Simulation summary

With HSE06 on r2SCAN+rVV10 geometries, we obtain for polar orthorhombic (Pca21) ZrO2 with Lu on 6.25% of the cation sites and compensating vacancies on 1.56% of the O sites (clamped to the polar phase's (001) plane at -2% biaxial strain, in its own lowest orientation, one quasi-random Zr30Lu2O63 cell) (remark: not checked against measurements) a calculated bandgap (counting any defect levels) of 4.9 eV.